First-principles data

ωB97M-V//r2SCAN+rVV10 gives the reaction Hf(tfac)* + 3 F* → Hf vacancy + HfF3(tfac)(g) (tfac = trifluoroacetylacetonate) at a top Hf atom (originally bonded to 6 F; already out on the surface, 6.3 Å from its lattice site) on fluorinated (-111) surface of monoclinic HfO2 with 18.3 F atoms per nm² (on a reconstructed surface, cell area 1.31 nm²) (remark: not checked against measurements; the surface has many rebuilt forms, and lower ones may exist; the surface is metastable, as it has a lower form) a desorption energy of the etching product of 3.57 eV.
HSE06-D3(BJ)//r2SCAN+rVV10 gives the reaction Sc(NMe3)2* + 3 F* → Sc vacancy + ScF3(NMe3)2(g) at a top Sc atom (originally bonded to 5 F) on ScF3(100) surface at its five-coordinated site (1.62 nm² supercell) (remark: not checked against measurements; a state may be metastable; includes a rearrangement of the surface; the vacancy's form may be peculiar to r2SCAN+rVV10) a desorption energy of the etching product of 3.78 eV.